gaseous TiCl2(dmae), name: dichloro(2-dimethylaminoethoxo)titanium by ωB97M-V//ωB97X-D3(BJ) (remark: not checked against measurements) → electron affinity (adiabatic) 0.86 eV
Mo5Si3 [I4/mcm], W5Si3-type structure, in tension along [001], other stresses relaxed by r2SCAN (remark: not checked against measurements; approximate; only a few wavevectors were tested) → critical true stress σc (phonon instability occurs first) 22.3 GPa, relative elongation ΔL/L0 at the first loss of stability 9.8 %
Pt(001)/P4mm-PbZr0.5Ti0.5O3(001)/Pt(001) junction in short circuit, 16 cation planes thick, ending in (Zr,Ti)O2 below and PbO above, ordered alloy, fcc Pt strained to fit the film, abrupt single-domain model, at the bottom electrode by TASK on r2SCAN+rVV10 geometries (remark: the same calculation in r2SCAN+rVV10 missed its lab check; includes any change in the interface's bonding) → change in electron barrier height on polarisation reversal (pointing away from the electrode minus towards it) 0.63 eV
near-interface Si vacancy, SiO2 on relaxed (001) Si0.5Ge0.5, 1.8 Å into the Si0.5Ge0.5 from interface 2, at a site bonded to 1 Ge + 1 O + 2 Si, Fermi level at the VBM of Si0.5Ge0.5, against Si by r2SCAN (remark: one site in one model; the defect moves or rebonds away from this site; includes a wider rearrangement of the stack; not checked against measurements) → formation energy (q = +1) 2.91 eV
bare Cu(111), Cl atom (bonded to W) of intact adsorbed WCl5, coverage 1.14 per nm² by r2SCAN+rVV10 (remark: may be in another magnetic state) → bonded Cl–W distance 2.30 Å, height along the surface normal, measured from the adsorbate-free slab's topmost heavy atom 4.5 Å
SiCl3CH3 on the Si/Ti-terminated C54 TiSi2(131) surface (a < b < c setting) by rev-vdW-DF2 (remark: this method missed its lab check) → adsorption energy ΔE_ads (exothermic negative) -0.95 eV, formation energy w.r.t. CH4(g) + SiH4(g) + HCl(g) + H2(g) -3.33 eV
orthorhombic MgZnO2 [#26], Li_Zn center, ordered compound, μi set to the pure elements by r2SCAN with HSE06 band edges (remark: not checked against measurements) → defect formation energy with EF halfway between the VBM and CBM 0.65 eV, most stable charge state with the Fermi level at midgap -1 e
unpassivated silicon (100) in the p(2×2) tilted-dimer structure, N atom (bonded to H, C and Si, and to Si of the surface) of intact adsorbed SiH2(NHtBu)2, surface coverage 0.42 nm⁻² by PBEsol ΔSCF on r2SCAN+rVV10 geometries (remark: its lab check passed, but had no case like this; at best metastable, as a reacted form is lower) → N 1s core ionization energy (relative to the vacuum level of the surface with no adsorbate, calibrated using one experimental peak) 404.66 eV
regular O site near the GeO2/Ge(001) interface, 0.8 Å into the Ge from interface 2, total charge +1, reaction: H in a bond of the channel → H on the interface's O by r2SCAN + harmonic transition-state theory (remark: one path at one site in one model; only H's modes are counted; no tunnelling; not checked against measurements) → kf,H/kf,D at 125 °C 2.0, kf,H/kf,D at 400 °C 1.7, ratio of reverse rate constants for H and D, kr(H)/kr(D), at 125 °C 5.5, ratio of reverse rate constants for H and D, kr(H)/kr(D), at 400 °C 2.8
vacancy-compensated Gd-doped HfO2 (monoclinic, P21/c) with 6.25% Gd on cation sites and 1.56% vacancies on O sites, on a (111) polar-phase template at 0% epitaxial strain, in its own energetically favored orientation, one Hf30Gd2O63 quasirandom configuration by HSE06 on r2SCAN+rVV10 geometries (remark: not checked against measurements; the monoclinic phase is strongly distorted) → relative energy with respect to the ferroelectric Pca2_1 film 7.5 meV per formula unit
Al0.25Ga0.75N(0001) with an overlayer of Al2O3, Al atom (bonded to 4 O at 1.86 to 2.08 Å; 1.6 Å from the defect's centre; 4.1 Å into the amorphous Al2O3 from the interface at the Ga face (0001) of Al0.25Ga0.75N) at an O vacancy (charge 0; 3.6 Å into the amorphous Al2O3 from the interface at the Ga face (0001) of Al0.25Ga0.75N) in a stack by PBEsol ΔSCF on HSE06 geometries (remark: atoms' shifts narrowly missed their lab check; one small model of the interface; the glass has partly ordered; the frozen core made Al's shifts 12% off in test molecules; includes this model's interface dipole) → Al 2p CLS vs. the mean BE in the defect-free Al0.25Ga0.75N interior 0.43 eV, Al 2p initial-state shift with respect to the average binding energy in the interior of the Al0.25Ga0.75N without the defect 0.43 eV, Al 2p core-level shift due to final-state screening, measured from the interior average of the Al0.25Ga0.75N with the defect absent 0.00 eV
V_O–N complex near the a-HfO2/a-SiO2 interface, in the amorphous HfO2, 2.0 Å away from interface 1 by TASK (remark: one site in one model; the glass itself may hold the carrier; the same calculation in HSE06 missed its lab check) → (+2/-1) charge transition level above the VBM of amorphous HfO2 0.82 eV
one S atom on free-standing graphene with a trivacancy, translocation transition state by r2SCAN+rVV10 (remark: bonds of the sheet break open; the top is a crossing of two spin states, not a saddle) → distance from the midplane of the sheet 0.32 Å, q_Bader(S) 0.41 e, local moment of S in the PAW sphere 0.13 μ_B, minimum S(guest)–C(sheet) distance 1.72 Å, maximum atomic displacement in the sheet 0.46 Å, sheet distortion energy ΔE_dist 1.32 eV
ZrSiO4 [I41/amd], Cd on Si's site by G₀W₀@r2SCAN + r2SCAN relaxation energies (remark: the host's gap may be too narrow; the carriers probably lie mostly on the host's atoms; not converged with the cell's size; not checked against measurements) → double donor level (2+/+) above Ev 1.29 eV
a single Nb adatom on bare NiAl(110) by r2SCAN+rVV10 → distance to the closest Ni atom at the energetically most favorable site 2.32 Å, height above the topmost atom of the clean surface at the most stable adsorption site 1.53 Å, Bader charge at the most stable site -0.10 e, magnitude of the adatom's Hirshfeld magnetic moment (spin only) at the lowest-energy site 0.00 μ_B
tetragonal NbAl3 [#139], N_i center, most favorable position, N surrounded by 5 Al and 1 Nb atoms by r2SCAN (remark: rough, from a coarse k-mesh) → V_rel 6.0 Å^3
m-HfO2, Ta_Hf-Sn_Hf associate, spin state with total moment 0 μB for defect charge +1 and 1 μB for defect charge 0, metastable form of the defect at charge 0 by HISS (remark: one charge is never the lowest (negative U); such values missed their lab check) → vertical optical emission energy, conduction band to defect, charge +1 before capture 0.45 eV, vertical optical ionization energy, electron to the conduction band, initial charge state 0 2.43 eV
bixbyite Y2O3, V_O-Ge_Y associate, charge -3, on the Y site with 6 O at 2.25 to 2.33 Å, atom: Y with 5 O at 2.26 to 2.33 Å and 1 Ge at 2.81 Å, 2.4 Å from the defect by r2SCAN ΔSCF (remark: such values missed their lab check, which had only other elements) → Y 3d XPS chemical shift vs. the equivalent site in the defect-free crystal -1.46 eV, ΔEB(Y 3d) relative to the perfect-crystal Y site average -1.38 eV, initial-state component of the yttrium 3d XPS chemical shift, referenced to the same crystallographic site in the defect-free host -0.78 eV, final-state contribution to the Y 3d core-level shift relative to the same site in the perfect crystal -0.68 eV
reaction Rh(acac)(CO)2* + H* → Rh(CO)2* + Hacac* on Rh(100), Hacac: acetylacetone (enol), acac: acetylacetonate by harmonic transition-state theory on RPBE//rev-vdW-DF2 (remark: DFT didn't follow the whole path) → base-10 logarithm of the per-site forward rate constant in s⁻¹ at 200 °C and unit coverages -1.2, base-10 logarithm of the per-site forward rate constant in s⁻¹ at 300 °C and unit coverages 1.5, base-10 logarithm of the per-site forward rate constant in s⁻¹ at 400 °C and unit coverages 3.3, log10 kb (s⁻¹ per site, unit coverages) at 300 °C 1.4
H elimination from adsorbed Si3H8 to adsorbed SiH3SiHSiH3 on Si-terminated IrSi(011) (lattice axes b < a < c) carrying 7.6 preadsorbed Si/nm², 1.57 nm² surface supercell by rev-vdW-DF2 → silicon-hydrogen distance in the activated complex (bond being broken) 1.65 Å, imaginary frequency of the transition state (magnitude, rigid slab) 84 cm-1, net Bader charge on the adsorbate in the activated complex -0.22 e, ZPE(TS) − ZPE(reactant state) -0.05 eV
wurtzite GaN [#186], Si_Ga-Al_Ga associate, in the q = +1 charge state by r2SCAN (remark: such values missed their lab check, which had only other elements) → mean initial-state Ga 2p binding energy shift of 2 atoms at 2.7 Å from the defect centre, relative to the pristine crystal 0.54 eV, mean initial-state Ga 2p binding energy shift of 2 atoms at 2.8 Å from the defect centre, relative to the pristine crystal 0.54 eV, Ga 2p EB(defective) − EB(pristine) in the initial-state picture for an atom 3.5 Å from the defect centre 0.51 eV, mean initial-state Ga 2p binding energy shift of 2 atoms at 4.2 Å from the defect centre, relative to the pristine crystal 0.28 eV
unpassivated surface of amorphous Al2O3, etch step *AlF + HF(g) → *AlF-F + H (on 1 O) (HF splitting its H-F bond; once the site has reacted with 1 HF), at a site with one Al that starts bonded to F at 1.66, O at 1.71, O at 1.79 and O at 1.83 Å, 1.11 nm² cell by r2SCAN+rVV10 (remark: one patch of a glass that a learned potential made; charges from the smooth valence density) → q_Bader(reacting O) at the TS -1.57 e, q_Bader(reacting Al) at the TS 2.51 e, q_Bader(reacting F) at the TS -0.81 e, q_Bader(reacting H) at the TS 0.69 e
beta-Si3N4, Cd_Si center, charge -1, spin 1/2, about Cs symmetry, nucleus: Si with 4 N at 1.72 to 1.73 Å, 1.73 Å from the atom with the most spin, the higher in isotropic coupling's size of 2 such by DD-PBE0 on HSE06 geometries (remark: the isotropic part lacks core polarization) → ²⁹Si isotropic hyperfine coupling constant 29.5 MHz, ²⁹Si anisotropic hyperfine parameter b (with A∥ = a + 2b) 0.18 MHz
a-In-Ga-O (cation ratio In:Ga = 1:5), O atom (neighbours Ga at 1.84 Å (which has 4 O), Ga at 1.85 Å (4 O), In at 2.19 Å (6 O)), defect-free quenched configuration #8, spectral broadening 1 eV, measured ZnO peak used as the energy calibration standard by r2SCAN with half a core hole (remark: not checked against measurements; a learned potential made the glass) → O K-edge XAS peak cross-section (1st of 2 peaks) 1.11 Mb, σ_abs at O K-edge peak 2 of 2 1.07 Mb
pristine Si0.5Ge0.5(100) in the p(2×2) asymmetric-dimer configuration, one impact of a neutral 5 eV H atom, impinging along the normal, 0.1 Å from the highest Si atom, its line 0.10 Å from an Si 0.9 Å down and 1.97 Å from an Ge 3.1 Å down, 0 K slab, depth counted downward from the host's highest atom, negative above it by r2SCAN molecular dynamics (remark: one trajectory, not a mean) → kinetic energy carried by the projectile 11 fs into the trajectory 5.31 eV, kinetic energy carried by the projectile 13 fs into the trajectory 4.72 eV
monoclinic ZrO2 [#14], Y_Zr-F_O associate, charge +1, spin 1/2, on the O site with 3 Zr at a mean 2.09 Å, about C1 symmetry, nucleus: F with 2 Zr at 2.13 to 2.29 Å and 1 Y at 2.23 Å, part of the defect, 2.82 Å from the atom with the most spin by DD-PBE0 on HSE06 geometries → ¹⁹F isotropic hyperfine interaction A_iso 3.25 MHz, ¹⁹F dipolar hyperfine coupling T (A∥ = A_iso + 2T) 6.37 MHz, Voronoi spin population of the atom 0.002 electrons
reaction HCl* → Cl* + H* on Ni-terminated δ-Ni2Si(100) (axes b < a < c) precovered with 5.7 Cl per nm², 1.05 nm² surface supercell by optB88-vdW//rev-vdW-DF2 (remark: the same calculation in rev-vdW-DF2 missed its lab check on clean surfaces' barriers; any barrier to entering the layer is left out) → TS energy vs. gas-phase reactant -0.37 eV
atomic P on the Mo(100) surface, 1.3 P atoms/nm², most stable site by rev-vdW-DF2 → maximum relaxation distance of any host atom 0.30 Å, lattice distortion energy of the host 0.30 eV
diamond-cubic Ge, S_Ge-In_Ge associate, lowest-energy configuration for each charge state by HSE06 → donor level (+/0) above Ev 0.50 eV, d(ET − EV)/dp, +1/0 level 18 meV/GPa, pressure coefficient of the energy separation from the (+1/0) level up to the CBM 33 meV/GPa
(111) face of bare silver, ordered monolayer of the phosphonic acid C6H6F9O3P (R-PO(OH)2 → RPO3H* + ½ H2, R = 1H,1H,2H,2H-perfluorohexyl), Γ = 2.32 molecules nm⁻², 1/cell by BEEF-vdW on rev-vdW-DF2 geometries (remark: not checked against measurements) → per-molecule reaction energy ΔEr (from the uncoated surface and gaseous reactant, ΔEr < 0 favorable) -1.19 eV, bare-surface work function Φ0 4.65 eV
tetragonal SrTiO3(001) (TiO2 termination), clean at the outset, carrying 0.8 adsorbed HF per nm², surface unit cell of 1.21 nm² by r2SCAN+rVV10 → vacuum-level shift ΔE_vac from the unmodified surface, with the slab-interior potential as reference 0.39 eV
α-cristobalite SiO2(101) with 4.9 single silanols per nm², reaction Mg-O-H* + GaMe3 → Mg-O-GaMe2* + CH4 (next cycle's ligand exchange; following O-H* + MgCp2 → O-Mg(C5H5)* + CpH and then O-Mg(C5H5)* + H2O → O-Mg(OH)* + CpH; the grafted Mg is bonded to two O and one OH of the surface), 1.63 nm² cell by r2SCAN+rVV10 (remark: the starting surface has a lower form) → vibrational zero-point contribution to the energy barrier from the adsorbed state -0.11 eV, zero-point energy of the transition state relative to that of the isolated reactants -0.04 eV, zero-point correction to the adsorption energy of the unreacted molecule 0.07 eV, ΔZPVE from isolated reactants to isolated products 0.05 eV